r²SCAN predicts that Fe5Pt4Au (P4/nmm) (remark: the magnetic order is undecided) has a max. atomic moment of 3.30 μ_B, a saturation magnetization of 0.00 T, an absolute value of the spin polarization at E_F of 0.00 % and a ferromagnetic stabilization energy relative to the lowest competing magnetic order of -2 meV per magnetic atom.